First-principles data

| Compound | Space group | Method | Remark | Result |
|---|---|---|---|---|
| Co3HfIn3Zn3Zr2 | Imm2 | r2SCAN meta-GGA | - | highest zone-centre vibration of the computed cell 231.4 cm⁻¹; energy of mixing from ZrCoZnIn and HfCoZnIn in the F-43m structure -0.406 meV/atom |
| LaO8V2Y | I-4m2 | DFT (PBEsol) | - | highest zone-centre vibration of the computed cell 894.6 cm⁻¹; energy of mixing from YVO4 and LaVO4 in the I41/amd structure 16.11 meV/atom; shear modulus (Hill average) 41.45 GPa; Young's modulus (Hill average) 112.0 GPa; Poisson's ratio (Hill average) 0.351; longitudinal speed of sound in a polycrystal 6.324 km/s |
| Cs2HfBr4I2 | I4/mmm | r2SCAN meta-GGA | - | highest zone-centre vibration of the computed cell 193.5 cm⁻¹ |
| MgAl2S4 | P-42m | DFT-LDA | - | highest zone-centre vibration of the computed cell 490.1 cm⁻¹ |
| CdMg5Te6 | Pm | DFT (PBEsol) | - | highest zone-centre vibration of the computed cell 272.1 cm⁻¹; energy of mixing from MgTe and CdTe in the R3m structure 0.837 meV/atom |
| Sr2Ca2I3Br5 | Cm | HSE06+D3 | - | highest zone-centre vibration of the computed cell 206.3 cm⁻¹; energy of mixing from SrCaI4 and SrCaBr4 in the P2/m structure 2.779 meV/atom |
| BGaN2 | P-4m2 | r2SCAN meta-GGA | - | highest zone-centre vibration of the computed cell 944.4 cm⁻¹ |
| LiAgAl2Te2Se2 | C2 | r2SCAN meta-GGA | - | highest zone-centre vibration of the computed cell 388.8 cm⁻¹; energy of mixing from LiAgAl2Se4 and LiAgAl2Te4 in the I-42m structure 7.543 meV/atom |
| Ba2O6SbSc | Fm-3m | DFT (PBEsol) | - | highest zone-centre vibration of the computed cell 740.3 cm⁻¹ |
| ordered LaCN2I0.5Br0.5 | Pm | r2SCAN meta-GGA | - | highest zone-centre vibration of the computed cell 2031 cm⁻¹; energy of mixing from LaCN2Br and LaCN2I in the P21/m structure 5.716 meV/atom |
| BiCuIn4 | P4/mmm | MACE-MPA-0 (machine-learned potential) | - | highest zone-centre vibration of the computed cell 138.8 cm⁻¹ |
| Co2MoTi3 | P4/mmm | HSE06 hybrid DFT | doubtful: the k-mesh, or the interpolation on it, may be too coarse | highest zone-centre vibration of the computed cell 307.7 cm⁻¹ |